Simulation summary

When the point defect Bi_{Si} in β-silicon nitride (charge -1, Bi relaxed off the site, like an interstitial beside a vacancy, no free-carrier scattering, 1e20 defects/cm³) is calculated with r²SCAN + T-matrix and Boltzmann transport (remark: this method missed its lab check on dopants that give free carriers; the defect's scattering is probably a little low; this method makes the pure crystal's conductivity far too high), the mean inverse phonon lifetime at 2 THz from defect-induced force-constant changes alone is 1.4 ns⁻¹, the mean inverse phonon lifetime at 3 THz from defect-induced force-constant changes alone is 21 ns⁻¹, the mean inverse phonon lifetime at 4 THz from defect-induced force-constant changes alone is 24 ns⁻¹, the mean inverse phonon lifetime at 6 THz from defect-induced force-constant changes alone is 190 ns⁻¹, the mean inverse phonon lifetime at 8 THz from defect-induced force-constant changes alone is 190 ns⁻¹ and the mean inverse phonon lifetime at 12 THz from defect-induced force-constant changes alone is 170 ns⁻¹. We ran HSE06 (partly with r²SCAN force constants) + T-matrix and Boltzmann transport on interstitial Co in wurtzite AlN (P63mc) (charge +1, 2 unpaired electrons, no free-carrier scattering, 1e20 defects/cm³) (remark: the same calculation in r2SCAN missed its lab check on dopants that give free carriers; the defect's scattering is probably a little low; leaves out scattering by the defect's spin or reorientation) and found that its mean inverse phonon lifetime at 2 THz from defect-induced force-constant changes alone is 0.067 ns⁻¹, its mean inverse phonon lifetime at 3 THz from defect-induced force-constant changes alone is 0.40 ns⁻¹, its mean inverse phonon lifetime at 4 THz from defect-induced force-constant changes alone is 1.5 ns⁻¹, its mean inverse phonon lifetime at 6 THz from defect-induced force-constant changes alone is 17 ns⁻¹, its mean inverse phonon lifetime at 8 THz from defect-induced force-constant changes alone is 83 ns⁻¹ and its mean inverse phonon lifetime at 12 THz from defect-induced force-constant changes alone is 110 ns⁻¹. When the point defect F_{i} in 4H-silicon carbide (4H polytype, charge +1, no free-carrier scattering, 1e20 defects/cm³) is calculated with HSE06 (partly with r²SCAN force constants) + T-matrix and Boltzmann transport (remark: the same calculation in r2SCAN missed its lab check on dopants that give free carriers; the defect's scattering is probably a little low; rough, as an atom is too loosely held to be harmonic), the mean inverse phonon lifetime at 2 THz from defect-induced force-constant changes alone is 0.059 ns⁻¹, the mean inverse phonon lifetime at 3 THz from defect-induced force-constant changes alone is 0.71 ns⁻¹, the mean inverse phonon lifetime at 4 THz from defect-induced force-constant changes alone is 35 ns⁻¹, the mean inverse phonon lifetime at 6 THz from defect-induced force-constant changes alone is 35 ns⁻¹, the mean inverse phonon lifetime at 8 THz from defect-induced force-constant changes alone is 100 ns⁻¹ and the mean inverse phonon lifetime at 12 THz from defect-induced force-constant changes alone is 67 ns⁻¹. When the point defect N_{i} in c-silicon (charge -1, no free-carrier scattering, 1e20 defects/cm³) is calculated with r²SCAN + T-matrix and Boltzmann transport (remark: this method missed its lab check on dopants that give free carriers; rough, as an atom is too loosely held to be harmonic; its structure depends on the supercell's size), the mean inverse phonon lifetime at 1 THz from defect-induced force-constant changes alone is 0.030 ns⁻¹, the mean inverse phonon lifetime at 1.5 THz from defect-induced force-constant changes alone is 0.32 ns⁻¹, the mean inverse phonon lifetime at 2 THz from defect-induced force-constant changes alone is 81 ns⁻¹, the mean inverse phonon lifetime at 3 THz from defect-induced force-constant changes alone is 18 ns⁻¹, the mean inverse phonon lifetime at 4 THz from defect-induced force-constant changes alone is 91 ns⁻¹ and the mean inverse phonon lifetime at 6 THz from defect-induced force-constant changes alone is 44 ns⁻¹. When the point defect Mg_{Sn} in tetragonal rutile stannic oxide (charge -1, 1 unpaired electron, no free-carrier scattering, 1e20 defects/cm³) is calculated with r²SCAN + T-matrix and Boltzmann transport (remark: this method missed its lab check on dopants that give free carriers; the defect's scattering is probably a little low; leaves out scattering by the defect's spin or reorientation; the change in the bonds probably reaches beyond the atoms calculated; sensitive to a small gap between the defect's levels), the mean inverse phonon lifetime at 1.5 THz from defect-induced force-constant changes alone is 2.3 ns⁻¹, the mean inverse phonon lifetime at 2 THz from defect-induced force-constant changes alone is 7.9 ns⁻¹, the mean inverse phonon lifetime at 3 THz from defect-induced force-constant changes alone is 100 ns⁻¹, the mean inverse phonon lifetime at 4 THz from defect-induced force-constant changes alone is 100 ns⁻¹, the mean inverse phonon lifetime at 6 THz from defect-induced force-constant changes alone is 110 ns⁻¹ and the mean inverse phonon lifetime at 8 THz from defect-induced force-constant changes alone is 110 ns⁻¹. When the point defect C_{O} in monoclinic zirconium dioxide (threefold O site, charge -2, no free-carrier scattering, 1e20 defects/cm³) is calculated with HSE06 (partly with r²SCAN force constants) + T-matrix and Boltzmann transport (remark: the same calculation in r2SCAN missed its lab check on dopants that give free carriers; the defect's scattering is probably a little low; the host's anharmonic force constants fit less well than usual), the mean inverse phonon lifetime at 1.5 THz from defect-induced force-constant changes alone is 4.0 ns⁻¹, the mean inverse phonon lifetime at 2 THz from defect-induced force-constant changes alone is 18 ns⁻¹, the mean inverse phonon lifetime at 3 THz from defect-induced force-constant changes alone is 82 ns⁻¹, the mean inverse phonon lifetime at 4 THz from defect-induced force-constant changes alone is 88 ns⁻¹, the mean inverse phonon lifetime at 6 THz from defect-induced force-constant changes alone is 66 ns⁻¹ and the mean inverse phonon lifetime at 8 THz from defect-induced force-constant changes alone is 85 ns⁻¹. We ran HSE06 (partly with r²SCAN force constants) + T-matrix and Boltzmann transport on the point defect Li_{Ga} in alpha-gallium(III) nitride (neutral, 2 unpaired electrons, 1e20 defects/cm³) (remark: the same calculation in r2SCAN missed its lab check; leaves out scattering by the defect's spin or reorientation; the change in the bonds probably reaches beyond the atoms calculated; from a small supercell, whose images affect the defect strongly; rough, as its distortion may be an artifact of one k-point) and found that its mean inverse phonon lifetime at 1 THz from defect-induced force-constant changes alone is 0.39 ns⁻¹, its mean inverse phonon lifetime at 1.5 THz from defect-induced force-constant changes alone is 2.1 ns⁻¹, its mean inverse phonon lifetime at 2 THz from defect-induced force-constant changes alone is 11 ns⁻¹, its mean inverse phonon lifetime at 3 THz from defect-induced force-constant changes alone is 93 ns⁻¹, its mean inverse phonon lifetime at 4 THz from defect-induced force-constant changes alone is 110 ns⁻¹ and its mean inverse phonon lifetime at 6 THz from defect-induced force-constant changes alone is 81 ns⁻¹. We ran r²SCAN + T-matrix and Boltzmann transport on the point defect Al_{Zn} in cubic zinc telluride (charge +1, no free-carrier scattering, 1e20 defects/cm³) (remark: this method missed its lab check on dopants that give free carriers; the defect's scattering is probably a little low) and found that its mean inverse phonon lifetime at 0.5 THz from defect-induced force-constant changes alone is 0.014 ns⁻¹, its mean inverse phonon lifetime at 1 THz from defect-induced force-constant changes alone is 0.31 ns⁻¹, its mean inverse phonon lifetime at 1.5 THz from defect-induced force-constant changes alone is 4.5 ns⁻¹ and its mean inverse phonon lifetime at 2 THz from defect-induced force-constant changes alone is 12 ns⁻¹.